Calculated properties

| Crystal | Symmetry | System | Theory | Result |
|---|---|---|---|---|
| Pb2MgSnSe4 | P2/m | +1.5% uniaxial strain along [010] | GGA-PBEsol | E_strained − E_unstrained 1.085 meV per atom; tension-positive uniaxial stress 0.898 GPa |
| intermetallic BaPdZn2 | R-3m, rhombohedral | (0001) in-plane biaxial strain of +1.2% | OFR2 | electronic density of states near the Fermi level (within about 0.2 eV) 0.581 states/eV per atom; ⟨v_F⟩ 5.005 10⁵ m/s; E_strained − E_unstrained 3.185 meV per atom; average in-plane stress (tensile positive) 1.757 GPa |